DFT results

| formula | symmetry | system | functional | remark | result |
|---|---|---|---|---|---|
| Pt$_{3}$S$_{2}$Se$_{3}$Te | - | nanosheet | r2SCAN | doubtful | ionisation energy 5.78 eV |
| MgRu$_{5}$Y$_{6}$ | Immm, orthorhombic | (0 0 1) face, 21.6 Å film | HSE06 | - | DOS near E$_{F}$ (about ±0.2 eV) 0.545 states/eV per atom |